DFT results

We ran DFT (PBEsol) on triclinic SnGe7Si4 (P1, #1) ((001) in-plane biaxial strain of +1.6%, no out-of-plane cell relaxation) (remark: without LO-TO splitting) and found that its ω_max(Γ) is 440 cm⁻¹.